Calculated properties

When [Cu(C₅H₇O₂)(OH)]⁻ in aqueous solution (T-shaped, singlet, ligand bound by 2 carbonyl O; ligand, in any protonation state: acetylacetonate) is calculated with B3LYP-D4/C-PCM with 12 explicit outer waters, the mean bond length from Cu to the ligand's carbonyl O is 2.067 Å, the ⟨r(Cu–OOH)⟩ is 1.916 Å, the number of H-bonds donated to outer-shell waters is 1 and the number of solute–outer water hydrogen bonds with the solute as acceptor is 6.